{"formula": "orthorhombic copper platinum oxide (CuPt2O3)", "sg": "Cccm, no. 66", "xc": "hybrid DFT (HSE06)", "calculated minimum direct band gap [eV]": 2.40, "calculated fundamental gap including spin–orbit effects [eV]": 2.00}